DFT results

compound; case; method; result
gaseous TiCl3(OCH2CF3); -; PBE0-D3(BJ); "permanent electric dipole moment 2.61 D; HOMO energy, E_HOMO -9.31 eV; calculated HOMO/LUMO gap, ΔE_H-L 6.11 eV; E_ZPVE 136.6 kJ/mol; standard molar entropy at 298 K 484 J/(mol K); harmonic IR peak position of the most intense band 1230 cm-1"
gaseous BHF2; name: difluoroborane; ωB97M-V without VV10//ωB97X-D3(BJ); net dipole moment 0.92 D
gaseous Pr(C5HMe4)3 (C5HMe4 has SMILES Cc1c(C)c(C)[cH-]c1C); from the crystal with space group R-3, 2 formula units per primitive cell; rev-vdW-DF2; "permanent electric dipole moment (μ) 0.03 D; lowest harmonic vibrational frequency 36 cm-1; d_avg(Pr–C) 2.816 Å"
gaseous RuH2(PhEt); PhEt: ethylbenzene; ωB97X-D3(BJ); net dipole moment 3.17 D
krypton–lanthanum neutral-atom pair in isolation; lowest electronic state found, positive if the La end is positive; scalar-relativistic r2SCAN; "dipole moment at R = 0.35 Å -2.33 D; dipole moment at R = 0.4 Å -0.23 D; dipole moment at R = 0.45 Å 0.15 D; dipole moment at R = 0.5 Å -0.38 D; dipole moment at R = 0.6 Å -0.30 D; dipole moment at R = 0.7 Å -0.29 D"
gaseous RuF6; -; PBE0-D3(BJ); "permanent electric dipole moment 0.00 D; HOMO energy, E_HOMO -11.18 eV; calculated HOMO/LUMO gap, ΔE_H-L 2.70 eV; E_ZPVE 35.0 kJ/mol; standard molar entropy at 298 K 367 J/(mol K); harmonic IR peak position of the most intense band 752 cm-1"
gaseous InMe2I; -; PBE0-D3(BJ); "permanent electric dipole moment 3.57 D; HOMO energy, E_HOMO -6.95 eV; calculated HOMO/LUMO gap, ΔE_H-L 5.57 eV; E_ZPVE 187.7 kJ/mol; standard molar entropy at 298 K 388 J/(mol K); harmonic IR peak position of the most intense band 752 cm-1"
an isolated pair of neutral Y and La atoms; lowest electronic state found, positive if the La end is positive; scalar-relativistic r2SCAN; "dipole moment at R = 1.4 Å 0.86 D; dipole moment at R = 1.5 Å 1.13 D; dipole moment at R = 1.6 Å 1.04 D; dipole moment at R = 1.8 Å 0.73 D; dipole moment at R = 2 Å -0.11 D; dipole moment at R = 2.2 Å 0.64 D"
gaseous W(NtBu)2H(NMe2); -; PBE0-D3(BJ); "permanent electric dipole moment 2.11 D; HOMO energy, E_HOMO -6.69 eV; calculated HOMO/LUMO gap, ΔE_H-L 5.93 eV; E_ZPVE 900.4 kJ/mol; standard molar entropy at 298 K 607 J/(mol K); harmonic IR peak position of the most intense band 1303 cm-1"
an isolated pair of neutral Se and Pt atoms; lowest electronic state found, positive if the Pt end is positive; scalar-relativistic r2SCAN; "dipole moment at R = 0.8 Å -1.50 D; dipole moment at R = 0.9 Å -0.37 D; dipole moment at R = 1 Å -1.15 D; dipole moment at R = 1.1 Å -1.17 D; dipole moment at R = 1.2 Å -0.48 D; dipole moment at R = 1.3 Å 0.02 D"
potassium–indium neutral-atom pair in isolation; lowest electronic state found, positive if the In end is positive; scalar-relativistic r2SCAN; "dipole moment at R = 1.2 Å -5.94 D; dipole moment at R = 1.3 Å -6.51 D; dipole moment at R = 1.4 Å -6.86 D; dipole moment at R = 1.5 Å -7.05 D; dipole moment at R = 1.6 Å -7.12 D; dipole moment at R = 1.8 Å -7.11 D"
gaseous CHFCl; name: chlorofluoromethyl radical; ωB97M-V without VV10//ωB97X-D3(BJ); net dipole moment 1.16 D
an isolated pair of neutral F and Ca atoms; lowest electronic state found, positive if the Ca end is positive; scalar-relativistic r2SCAN; "dipole moment at R = 1.5 Å 0.27 D; dipole moment at R = 1.6 Å 0.87 D"
gaseous InOI; name: iodooxoindium; ωB97M-V without VV10//ωB97X-D3(BJ); net dipole moment 4.52 D
gaseous TiF(OMe)3; -; PBE0-D3(BJ); "permanent electric dipole moment 3.50 D; HOMO energy, E_HOMO -8.15 eV; calculated HOMO/LUMO gap, ΔE_H-L 7.23 eV; E_ZPVE 334.5 kJ/mol; standard molar entropy at 298 K 472 J/(mol K); harmonic IR peak position of the most intense band 1193 cm-1"
molybdenum–mercury neutral-atom pair in isolation; lowest electronic state found, positive if the Hg end is positive; scalar-relativistic r2SCAN; "dipole moment at R = 0.9 Å -0.16 D; dipole moment at R = 1 Å -3.95 D; dipole moment at R = 1.1 Å -4.25 D; dipole moment at R = 1.2 Å -4.56 D; dipole moment at R = 1.3 Å -1.27 D; dipole moment at R = 1.4 Å -1.22 D"
gaseous Hf(OSiH3)CpCl2; -; ωB97X-D3(BJ); net dipole moment 3.93 D
gaseous hmds; name: bis(trimethylsilyl)aminyl radical; ωB97M-V without VV10//ωB97X-D3(BJ); net dipole moment 1.04 D
gaseous Zn(C2H5)(HCOO); -; ωB97X-D3(BJ); net dipole moment 0.20 D
gaseous ZrCl(NMe2)2; name: chlorobis(dimethylamido)zirconium; ωB97M-V without VV10//ωB97X-D3(BJ); net dipole moment 3.31 D
gaseous GaMe2(OCH2CF3); -; PBE0-D3(BJ); "permanent electric dipole moment 3.02 D; HOMO energy, E_HOMO -7.94 eV; calculated HOMO/LUMO gap, ΔE_H-L 7.35 eV; E_ZPVE 312.9 kJ/mol; standard molar entropy at 298 K 461 J/(mol K); harmonic IR peak position of the most intense band 1179 cm-1"
gaseous HfHCl3; -; ωB97X-D3(BJ); net dipole moment 0.10 D
gaseous V(SiMe3)Cl3; -; PBE0-D3(BJ); "permanent electric dipole moment 2.33 D; HOMO energy, E_HOMO -7.14 eV; calculated HOMO/LUMO gap, ΔE_H-L 3.70 eV; E_ZPVE 302.9 kJ/mol; standard molar entropy at 298 K 508 J/(mol K); harmonic IR peak position of the most intense band 851 cm-1"
gaseous SiH3(OtBu); name: (tert-butoxy)silane; ωB97M-V without VV10//ωB97X-D3(BJ); net dipole moment 1.50 D
gaseous WO2ClI; -; ωB97X-D3(BJ); net dipole moment 2.25 D
gaseous MoOCl; name: chlorooxomolybdenum; ωB97M-V without VV10//ωB97X-D3(BJ); net dipole moment 1.63 D
an isolated pair of neutral N and Pd atoms; lowest electronic state found, positive if the Pd end is positive; scalar-relativistic r2SCAN; "dipole moment at R = 0.15 Å -0.20 D; dipole moment at R = 0.2 Å 0.38 D; dipole moment at R = 0.25 Å 0.65 D; dipole moment at R = 0.3 Å 0.69 D; dipole moment at R = 0.35 Å 0.40 D; dipole moment at R = 0.4 Å -0.13 D"
gaseous AlOCl; name: chlorooxoaluminium; ωB97M-V without VV10//ωB97X-D3(BJ); net dipole moment 4.25 D
an isolated pair of neutral Kr and Ru atoms; lowest electronic state found, positive if the Ru end is positive; scalar-relativistic r2SCAN; "dipole moment at R = 0.3 Å -2.28 D; dipole moment at R = 0.4 Å 2.37 D; dipole moment at R = 0.45 Å -1.47 D; dipole moment at R = 0.5 Å -1.08 D; dipole moment at R = 0.6 Å -1.18 D; dipole moment at R = 0.7 Å -1.48 D"
iron–krypton neutral-atom pair in isolation; lowest electronic state found, positive if the Kr end is positive; scalar-relativistic r2SCAN; "dipole moment at R = 0.6 Å 2.65 D; dipole moment at R = 0.7 Å 2.08 D; dipole moment at R = 0.8 Å 0.42 D; dipole moment at R = 0.9 Å -0.20 D; dipole moment at R = 1 Å 0.12 D; dipole moment at R = 1.1 Å -0.48 D"
selenium–krypton neutral-atom pair in isolation; lowest electronic state found, positive if the Kr end is positive; scalar-relativistic r2SCAN; "dipole moment at R = 1.3 Å 2.60 D; dipole moment at R = 1.4 Å 2.80 D; dipole moment at R = 1.5 Å 2.98 D; dipole moment at R = 1.6 Å 3.14 D; dipole moment at R = 1.8 Å 3.35 D; dipole moment at R = 2 Å 3.37 D"
gaseous VH(O)Cl2; -; ωB97X-D3(BJ); net dipole moment 0.63 D